Calculated properties

reaction TiBr4(g) + 2 SiH4(g) → TiSi2(s) + 2 H2(g) + 4 HBr(g) by rev-vdW-DF2 (remark: this method missed its lab check, putting depositions too far uphill) -> reaction energy without zero-point or thermal corrections 2.81 eV, free energy of reaction, ΔG_r, at 200 °C and a partial pressure of 1 bar for each gas 1.02 eV, free energy of reaction, ΔG_r, at 300 °C and a partial pressure of 1 bar for each gas 0.68 eV, free energy of reaction, ΔG_r, at 400 °C and a partial pressure of 1 bar for each gas 0.34 eV
reaction MoH2Cp2(g) + 5 N2H4(g) → Mo(s) + 10 HCN(g) + 11 H2(g) by optB88-vdW//rev-vdW-DF2 (remark: this method missed its lab check, putting depositions too far uphill) -> reaction energy without zero-point or thermal corrections 9.77 eV, free energy of reaction, ΔG_r, at 200 °C and a partial pressure of 1 bar for each gas -3.28 eV, free energy of reaction, ΔG_r, at 300 °C and a partial pressure of 1 bar for each gas -5.40 eV, free energy of reaction, ΔG_r, at 400 °C and a partial pressure of 1 bar for each gas -7.55 eV
the reaction Co(iPr-dad)2(g) + SiH3N(CH3)2(g) → CoSi(s) + 2 CH3CH(CH3)NCCHNC(CH3)CH3(g) + CH3NCH2(g) + 4 H2(g), iPr-dad: 1,4-diisopropyl-1,4-diazabutadiene by rev-vdW-DF2 (remark: this method missed its lab check, putting depositions too far uphill) -> reaction energy without zero-point or thermal corrections 3.76 eV, free energy of reaction, ΔG_r, at 200 °C and a partial pressure of 1 bar for each gas -0.57 eV, free energy of reaction, ΔG_r, at 300 °C and a partial pressure of 1 bar for each gas -1.31 eV, free energy of reaction, ΔG_r, at 400 °C and a partial pressure of 1 bar for each gas -2.06 eV
overall reaction TiCl4(g) + (7/6) Al(CH3)3(g) = TiAl(s) + (1/6) AlCl3(g) + (7/2) CH3Cl(g) by RPBE//rev-vdW-DF2 (remark: this method missed its lab check, putting depositions too far uphill) -> reaction energy without zero-point or thermal corrections 4.21 eV, free energy of reaction, ΔG_r, at 200 °C and a partial pressure of 1 bar for each gas 3.68 eV, free energy of reaction, ΔG_r, at 300 °C and a partial pressure of 1 bar for each gas 3.56 eV, free energy of reaction, ΔG_r, at 400 °C and a partial pressure of 1 bar for each gas 3.44 eV
reaction Ru(EtCp)2(g) + SiH4(g) → RuSi(s) + 2 cyclo[C(CHCH3)CHCHCHCH](g) + 3 H2(g) by r2SCAN+rVV10//rev-vdW-DF2 (remark: this method missed its lab check, putting depositions too far uphill) -> reaction energy without zero-point or thermal corrections 1.33 eV, free energy of reaction, ΔG_r, at 200 °C and a partial pressure of 1 bar for each gas -1.12 eV, free energy of reaction, ΔG_r, at 300 °C and a partial pressure of 1 bar for each gas -1.56 eV, free energy of reaction, ΔG_r, at 400 °C and a partial pressure of 1 bar for each gas -2.00 eV
reaction TaF5(g) + 4/3 (CH3)2NNH2(g) → TaN(s) + 5/3 HCN(g) + CH4(g) + 5 HF(g) by rev-vdW-DF2 (remark: this method missed its lab check, putting depositions too far uphill) -> reaction energy without zero-point or thermal corrections 4.36 eV, free energy of reaction, ΔG_r, at 200 °C and a partial pressure of 1 bar for each gas 0.47 eV, free energy of reaction, ΔG_r, at 300 °C and a partial pressure of 1 bar for each gas -0.25 eV, free energy of reaction, ΔG_r, at 400 °C and a partial pressure of 1 bar for each gas -0.98 eV
reaction Ti(N(CH3)2)2Cl2(g) + 11/3 Al(C2H5)3(g) → Al3Ti(s) + 2/3 AlCl3(g) + 2 CH3NCH2(g) + 11 C2H4(g) + 13/2 H2(g) by optB88-vdW//rev-vdW-DF2 (remark: this method missed its lab check, putting depositions too far uphill) -> reaction energy without zero-point or thermal corrections 12.63 eV, free energy of reaction, ΔG_r, at 200 °C and a partial pressure of 1 bar for each gas 1.26 eV, free energy of reaction, ΔG_r, at 300 °C and a partial pressure of 1 bar for each gas -0.71 eV, free energy of reaction, ΔG_r, at 400 °C and a partial pressure of 1 bar for each gas -2.67 eV
reaction 1/2 [RhCl(CO)2]2(g) + 1/4 N2H4(g) → Rh(s) + 2 CO(g) + 1/4 N2(g) + HCl(g) by rev-vdW-DF2 (remark: this method missed its lab check, putting depositions too far uphill) -> reaction energy without zero-point or thermal corrections 1.54 eV, free energy of reaction, ΔG_r, at 200 °C and a partial pressure of 1 bar for each gas -0.34 eV, free energy of reaction, ΔG_r, at 300 °C and a partial pressure of 1 bar for each gas -0.69 eV, free energy of reaction, ΔG_r, at 400 °C and a partial pressure of 1 bar for each gas -1.03 eV
reaction RuCp2(g) + 10 HCOOH(g) → Ru(s) + 20 CO(g) + 15 H2(g) by RPBE//rev-vdW-DF2 (remark: this method missed its lab check, putting depositions too far uphill) -> reaction energy without zero-point or thermal corrections 20.01 eV, free energy of reaction, ΔG_r, at 200 °C and a partial pressure of 1 bar for each gas -0.03 eV, free energy of reaction, ΔG_r, at 300 °C and a partial pressure of 1 bar for each gas -3.38 eV, free energy of reaction, ΔG_r, at 400 °C and a partial pressure of 1 bar for each gas -6.75 eV
the reaction TaCl5(g) + 9 SiH3Cl(g) → TaSi2(s) + 7 SiH2Cl2(g) + 13/2 H2(g) by r2SCAN+rVV10//rev-vdW-DF2 (remark: this method missed its lab check, putting depositions too far uphill) -> reaction energy without zero-point or thermal corrections -2.18 eV, free energy of reaction, ΔG_r, at 200 °C and a partial pressure of 1 bar for each gas -3.92 eV, free energy of reaction, ΔG_r, at 300 °C and a partial pressure of 1 bar for each gas -4.25 eV, free energy of reaction, ΔG_r, at 400 °C and a partial pressure of 1 bar for each gas -4.59 eV
reaction 2 RuH2(PF3)4(g) + 3/2 Si2H6(g) → Ru2Si3(s) + 8 PF3(g) + 13/2 H2(g) by r2SCAN+rVV10//rev-vdW-DF2 (remark: this method missed its lab check, putting depositions too far uphill) -> reaction energy without zero-point or thermal corrections 2.51 eV, free energy of reaction, ΔG_r, at 200 °C and a partial pressure of 1 bar for each gas -5.29 eV, free energy of reaction, ΔG_r, at 300 °C and a partial pressure of 1 bar for each gas -6.76 eV, free energy of reaction, ΔG_r, at 400 °C and a partial pressure of 1 bar for each gas -8.21 eV
the reaction 3/4 WSi2(s) + WO2Cl2(g) → SiO2(s) + 7/4 W(s) + 1/2 SiCl4(g) by rev-vdW-DF2 (remark: this method missed its lab check, putting depositions too far uphill) -> reaction energy without zero-point or thermal corrections -3.83 eV, free energy of reaction, ΔG_r, at 200 °C and a partial pressure of 1 bar for each gas -3.12 eV, free energy of reaction, ΔG_r, at 300 °C and a partial pressure of 1 bar for each gas -2.98 eV, free energy of reaction, ΔG_r, at 400 °C and a partial pressure of 1 bar for each gas -2.85 eV
reaction Co(tmeda)Cl2(g) + 3 SiH4(g) → CoSi2(s) + tmeda(g) + SiCl2(g) + 6 H2(g), tmeda: tetramethylethylenediamine by optB88-vdW//rev-vdW-DF2 (remark: this method missed its lab check, putting depositions too far uphill) -> reaction energy without zero-point or thermal corrections -0.83 eV, free energy of reaction, ΔG_r, at 200 °C and a partial pressure of 1 bar for each gas -3.30 eV, free energy of reaction, ΔG_r, at 300 °C and a partial pressure of 1 bar for each gas -3.75 eV, free energy of reaction, ΔG_r, at 400 °C and a partial pressure of 1 bar for each gas -4.21 eV
reaction 13/15 Al3Ta(s) + TaF5(g) → 14/15 Ta2Al(s) + 5/3 AlF3(s) by RPBE//rev-vdW-DF2 (remark: this method missed its lab check, putting depositions too far uphill) -> reaction energy without zero-point or thermal corrections -3.37 eV, free energy of reaction, ΔG_r, at 200 °C and a partial pressure of 1 bar for each gas -2.15 eV, free energy of reaction, ΔG_r, at 300 °C and a partial pressure of 1 bar for each gas -1.91 eV, free energy of reaction, ΔG_r, at 400 °C and a partial pressure of 1 bar for each gas -1.67 eV
the reaction Mo(CO)6(g) + 2/3 Si3H8(g) → MoSi2(s) + 6 CO(g) + 8/3 H2(g) by RPBE//rev-vdW-DF2 (remark: this method missed its lab check, putting depositions too far uphill) -> reaction energy without zero-point or thermal corrections 3.01 eV, free energy of reaction, ΔG_r, at 200 °C and a partial pressure of 1 bar for each gas -1.66 eV, free energy of reaction, ΔG_r, at 300 °C and a partial pressure of 1 bar for each gas -2.55 eV, free energy of reaction, ΔG_r, at 400 °C and a partial pressure of 1 bar for each gas -3.42 eV
CoAl deposition via CoH(PF3)4(g) + AlH(CH3)2(g) → CoAl(s) + 4 PF3(g) + 2 CH4(g) by RPBE//rev-vdW-DF2 (remark: this method missed its lab check, putting depositions too far uphill) -> reaction energy without zero-point or thermal corrections -1.50 eV, free energy of reaction, ΔG_r, at 200 °C and a partial pressure of 1 bar for each gas -4.17 eV, free energy of reaction, ΔG_r, at 300 °C and a partial pressure of 1 bar for each gas -4.71 eV, free energy of reaction, ΔG_r, at 400 °C and a partial pressure of 1 bar for each gas -5.23 eV
reaction Ni(dmap)2(g) + Si2H6(g) → NiSi2(s) + 2 CH3N(CH3)CH2C(CH3)O(g) + 4 H2(g), dmap: 1-dimethylamino-2-propoxide by rev-vdW-DF2 (remark: this method missed its lab check, putting depositions too far uphill) -> reaction energy without zero-point or thermal corrections -0.52 eV, free energy of reaction, ΔG_r, at 200 °C and a partial pressure of 1 bar for each gas -3.75 eV, free energy of reaction, ΔG_r, at 300 °C and a partial pressure of 1 bar for each gas -4.33 eV, free energy of reaction, ΔG_r, at 400 °C and a partial pressure of 1 bar for each gas -4.92 eV
reaction Ir(MeCp)(chd)(g) + 3/4 HCHO(g) → Ir(s) + cyclo[C(CH2)CHCHCHCH](g) + C6H6(g) + 3/4 CH4(g) + 3/4 H2O(g), chd: 1,3-cyclohexadiene by optB88-vdW//rev-vdW-DF2 (remark: this method missed its lab check, putting depositions too far uphill) -> reaction energy without zero-point or thermal corrections -1.24 eV, free energy of reaction, ΔG_r, at 200 °C and a partial pressure of 1 bar for each gas -2.60 eV, free energy of reaction, ΔG_r, at 300 °C and a partial pressure of 1 bar for each gas -2.86 eV, free energy of reaction, ΔG_r, at 400 °C and a partial pressure of 1 bar for each gas -3.13 eV
reaction 10/13 Al3Ta(s) + Ta(CH3)3Cl2(g) → 0.4103 Al4C3(s) + 2/3 AlCl3(s) + 23/13 TaC(s) + 9/2 H2(g) by optB88-vdW//rev-vdW-DF2 (remark: this method missed its lab check, putting depositions too far uphill) -> reaction energy without zero-point or thermal corrections -2.87 eV, free energy of reaction, ΔG_r, at 200 °C and a partial pressure of 1 bar for each gas -5.04 eV, free energy of reaction, ΔG_r, at 300 °C and a partial pressure of 1 bar for each gas -5.33 eV, free energy of reaction, ΔG_r, at 400 °C and a partial pressure of 1 bar for each gas -5.62 eV
reaction 3 Ni(CH2CHCH2)2(g) + H2(g) + SiH4(g) → Ni3Si(s) + 6 CH3CHCH2(g) by RPBE//rev-vdW-DF2 (remark: this method missed its lab check, putting depositions too far uphill) -> reaction energy without zero-point or thermal corrections -6.77 eV, free energy of reaction, ΔG_r, at 200 °C and a partial pressure of 1 bar for each gas -7.51 eV, free energy of reaction, ΔG_r, at 300 °C and a partial pressure of 1 bar for each gas -7.77 eV, free energy of reaction, ΔG_r, at 400 °C and a partial pressure of 1 bar for each gas -8.01 eV
reaction Ir(acac)(CO)2(g) + Al(CH3)3(g) → IrAl(s) + CH3C(O)CHCCH2(g) + 2/3 CH3CCH(g) + 3 CO(g) + 11/3 H2(g), acac: acetylacetonate by optB88-vdW//rev-vdW-DF2 (remark: this method missed its lab check, putting depositions too far uphill) -> reaction energy without zero-point or thermal corrections 5.19 eV, free energy of reaction, ΔG_r, at 200 °C and a partial pressure of 1 bar for each gas 0.34 eV, free energy of reaction, ΔG_r, at 300 °C and a partial pressure of 1 bar for each gas -0.48 eV, free energy of reaction, ΔG_r, at 400 °C and a partial pressure of 1 bar for each gas -1.31 eV
reaction 3 MoBr4(g) + 7/2 SiH2I2(g) → Mo3Si(s) + 5/2 SiBr2(g) + 7 HBr(g) + 7 I(g) by RPBE//rev-vdW-DF2 (remark: this method missed its lab check, putting depositions too far uphill) -> reaction energy without zero-point or thermal corrections 13.08 eV, free energy of reaction, ΔG_r, at 200 °C and a partial pressure of 1 bar for each gas 7.60 eV, free energy of reaction, ΔG_r, at 300 °C and a partial pressure of 1 bar for each gas 6.50 eV, free energy of reaction, ΔG_r, at 400 °C and a partial pressure of 1 bar for each gas 5.42 eV
reaction TiCl4(g) + 5/2 SiHCl3(g) + 3/2 H2(g) → TiSi(s) + 3/2 SiCl4(g) + 11/2 HCl(g) by optB88-vdW//rev-vdW-DF2 (remark: this method missed its lab check, putting depositions too far uphill) -> reaction energy without zero-point or thermal corrections 4.83 eV, free energy of reaction, ΔG_r, at 200 °C and a partial pressure of 1 bar for each gas 3.69 eV, free energy of reaction, ΔG_r, at 300 °C and a partial pressure of 1 bar for each gas 3.46 eV, free energy of reaction, ΔG_r, at 400 °C and a partial pressure of 1 bar for each gas 3.23 eV
reaction Pt(CH3)3Cp(g) + 5/2 SiH2Cl2(g) → PtSi(s) + CpH(g) + 3/2 SiCl2(g) + 3/2 C2H4(g) + 5/2 H2(g) + 2 HCl(g) by RPBE//rev-vdW-DF2 (remark: this method missed its lab check, putting depositions too far uphill) -> reaction energy without zero-point or thermal corrections 2.20 eV, free energy of reaction, ΔG_r, at 200 °C and a partial pressure of 1 bar for each gas -1.30 eV, free energy of reaction, ΔG_r, at 300 °C and a partial pressure of 1 bar for each gas -1.93 eV, free energy of reaction, ΔG_r, at 400 °C and a partial pressure of 1 bar for each gas -2.57 eV
reaction WOF4(g) + 5/2 Si2H6(g) → WSi2(s) + 2 SiF2(g) + SiO(g) + 15/2 H2(g) by optB88-vdW//rev-vdW-DF2 (remark: this method missed its lab check, putting depositions too far uphill) -> reaction energy without zero-point or thermal corrections 0.09 eV, free energy of reaction, ΔG_r, at 200 °C and a partial pressure of 1 bar for each gas -4.18 eV, free energy of reaction, ΔG_r, at 300 °C and a partial pressure of 1 bar for each gas -4.98 eV, free energy of reaction, ΔG_r, at 400 °C and a partial pressure of 1 bar for each gas -5.79 eV
the reaction 53/16 Mo3Si(s) + SiH3N(CH3)2(g) → 19/16 Mo5Si3(s) + 1/4 Si3N4(s) + 2 Mo2C(s) + 9/2 H2(g) by r2SCAN+rVV10//rev-vdW-DF2 (remark: not checked against measurements) -> reaction energy without zero-point or thermal corrections -1.33 eV, free energy of reaction, ΔG_r, at 200 °C and a partial pressure of 1 bar for each gas -3.76 eV, free energy of reaction, ΔG_r, at 300 °C and a partial pressure of 1 bar for each gas -4.12 eV, free energy of reaction, ΔG_r, at 400 °C and a partial pressure of 1 bar for each gas -4.48 eV
reaction RuH2(PF3)4(g) + 3 [AlH(CH3)2]2(g) → RuAl6(s) + 4 PF3(g) + 4 H2(g) + 12 CH3(g) by optB88-vdW//rev-vdW-DF2 (remark: this method missed its lab check, putting depositions too far uphill) -> reaction energy without zero-point or thermal corrections 23.75 eV, free energy of reaction, ΔG_r, at 200 °C and a partial pressure of 1 bar for each gas 11.74 eV, free energy of reaction, ΔG_r, at 300 °C and a partial pressure of 1 bar for each gas 9.56 eV, free energy of reaction, ΔG_r, at 400 °C and a partial pressure of 1 bar for each gas 7.40 eV
the reaction Ta((CH3)3CN)(N(CH3)2)3(g) + 3/2 [Al(N(CH3)2)3]2(g) → Al3Ta(s) + CH3C(CH2)CH3(g) + 13/2 HN(CH3)2(g) + 9/2 CH3NCH2(g) + 2 HCN(g) + 3/2 H2(g) by rev-vdW-DF2 (remark: this method missed its lab check, putting depositions too far uphill) -> reaction energy without zero-point or thermal corrections 14.89 eV, free energy of reaction, ΔG_r, at 200 °C and a partial pressure of 1 bar for each gas 3.81 eV, free energy of reaction, ΔG_r, at 300 °C and a partial pressure of 1 bar for each gas 1.73 eV, free energy of reaction, ΔG_r, at 400 °C and a partial pressure of 1 bar for each gas -0.34 eV
reaction 2 Ni(tmeda)Cl2(g) + 4 SiHCl3(g) → Ni2Si(s) + 2 tmeda(g) + 3 SiCl4(g) + 4 HCl(g), tmeda: tetramethylethylenediamine by optB88-vdW//rev-vdW-DF2 (remark: this method missed its lab check, putting depositions too far uphill) -> reaction energy without zero-point or thermal corrections 0.29 eV, free energy of reaction, ΔG_r, at 200 °C and a partial pressure of 1 bar for each gas -2.00 eV, free energy of reaction, ΔG_r, at 300 °C and a partial pressure of 1 bar for each gas -2.41 eV, free energy of reaction, ΔG_r, at 400 °C and a partial pressure of 1 bar for each gas -2.83 eV
reaction Ru(dmbd)(CO)3(g) + 2 [Al(CH3)2Cl]2(g) → RuAl2(s) + 2 Al(CH3)Cl2(g) + dmbd(g) + 3 CO(g) + 6 CH3(g), dmbd: 2,3-dimethylbutadiene by r2SCAN+rVV10//rev-vdW-DF2 (remark: this method missed its lab check, putting depositions too far uphill) -> reaction energy without zero-point or thermal corrections 13.76 eV, free energy of reaction, ΔG_r, at 200 °C and a partial pressure of 1 bar for each gas 6.63 eV, free energy of reaction, ΔG_r, at 300 °C and a partial pressure of 1 bar for each gas 5.33 eV, free energy of reaction, ΔG_r, at 400 °C and a partial pressure of 1 bar for each gas 4.04 eV
reaction Rh(acac)3(g) + 5 AlH(CH3)2(g) → RhAl(s) + 4 AlH2(CH3)(g) + 3 CH2CCHCCH(g) + 3 HCHO(g) + 3 CO(g) + 9 H2(g), acac: acetylacetonate by r2SCAN+rVV10//rev-vdW-DF2 (remark: this method missed its lab check, putting depositions too far uphill) -> reaction energy without zero-point or thermal corrections 24.31 eV, free energy of reaction, ΔG_r, at 200 °C and a partial pressure of 1 bar for each gas 10.72 eV, free energy of reaction, ΔG_r, at 300 °C and a partial pressure of 1 bar for each gas 8.46 eV, free energy of reaction, ΔG_r, at 400 °C and a partial pressure of 1 bar for each gas 6.20 eV
NiSi deposition via Ni(PF3)4(g) + SiH2I2(g) → NiSi(s) + 4 PF3(g) + 2 HI(g) by optB88-vdW//rev-vdW-DF2 (remark: this method missed its lab check, putting depositions too far uphill) -> reaction energy without zero-point or thermal corrections 2.23 eV, free energy of reaction, ΔG_r, at 200 °C and a partial pressure of 1 bar for each gas -0.90 eV, free energy of reaction, ΔG_r, at 300 °C and a partial pressure of 1 bar for each gas -1.47 eV, free energy of reaction, ΔG_r, at 400 °C and a partial pressure of 1 bar for each gas -2.04 eV